{"compound": "HfZr2SnSe8", "space_group": "P-3m1", "system": "neutral Hf vacancy, 48-atom cell", "method": "RS-DDH", "remark": "doubtful: the cell, or its vacuum, may be too small for this result", "computed maximum gap around the Fermi energy [eV]": 0.696, "computed gap between the highest occupied and lowest unoccupied levels [eV]": 0.696}
{"compound": "cubic monocalcium silicate perovskite", "system": "B_Si, 1/8 substitution", "method": "r2SCAN meta-GGA", "computed maximum gap around the Fermi energy [eV]": 4.595, "computed gap between the highest occupied and lowest unoccupied levels [eV]": 0.000}
{"compound": "SnCdNa2S4", "space_group": "#82", "system": "Sr_Na (site 2 of 2), 1/8 substitution", "method": "HSE06 hybrid DFT", "remark": "doubtful: the moment doesn't fit the electron count, so bands are partly filled on this k-mesh", "computed maximum gap around the Fermi energy [eV]": 2.546, "computed gap between the highest occupied and lowest unoccupied levels [eV]": 0.000, "total spin moment per cell [μB]": 0.750, "max. atomic spin moment m_s [μB]": 0.085}
{"compound": "InAgSiSe4", "space_group": "#82", "system": "Cd_Ag, 12.5% Cd substitution", "method": "optB86b-vdW", "computed maximum gap around the Fermi energy [eV]": 1.141, "computed gap between the highest occupied and lowest unoccupied levels [eV]": 0.000}
{"compound": "InCdLiSe3", "space_group": "#8", "system": "Cl_Se (next to 1 Cd, 2 In and 1 Li), 1/18 substitution", "method": "r²SCAN+D3(BJ)", "computed maximum gap around the Fermi energy [eV]": 1.484, "computed gap between the highest occupied and lowest unoccupied levels [eV]": 0.000}
{"compound": "ordered Mg0.75Cd0.25O", "space_group": "#65", "system": "S_O (next to 1 Cd and 5 Mg), 1/16 substitution", "method": "HISS", "computed maximum gap around the Fermi energy [eV]": 4.625, "computed gap between the highest occupied and lowest unoccupied levels [eV]": 4.625}
{"compound": "CrRb3H6", "space_group": "#225", "method": "AM05", "computed maximum gap around the Fermi energy [eV]": 1.884, "computed gap between the highest occupied and lowest unoccupied levels [eV]": 1.884}
{"compound": "2H-CuYO2", "system": "Si_Cu, 12.5% Si substitution", "method": "r2SCAN meta-GGA", "computed maximum gap around the Fermi energy [eV]": 0.761, "computed gap between the highest occupied and lowest unoccupied levels [eV]": 0.218, "observed": "undoped CuYO2 (phase not stated): optical gap = 3.5 eV"}